Simulation summary

TlFeF$_{3}$ (Cmmm, #65)
functional: r2SCAN+U
gap slope with pressure: -15.7 meV/GPa
computed gap slope with log volume: 1.27 eV
computed least direct gap slope with log volume: 1.28 eV
log moment slope with log volume: 0.06
hydrostatic bulk modulus: 81.0 GPa

C$_{4}$H$_{7}$ONICl (P$\bar{1}$, #2)
functional: r2SCAN+rVV10
gap slope with pressure: -24.0 meV/GPa
computed gap slope with log volume: 0.27 eV
computed least direct gap slope with log volume: 0.28 eV
hydrostatic bulk modulus: 11.1 GPa